Simulation summary

DFT-r2SCAN run on Li15Pd4 (I-43d) finished: zz component of the Pd electric-field-gradient tensor in its principal axis system = -0.68 ×10²¹ V/m², Pd quadrupolar asymmetry parameter η_Q = 0.00, magnitude of C_Q(Pd) = 10.8 MHz, highest nuclear quadrupole resonance frequency of palladium = 3.25 MHz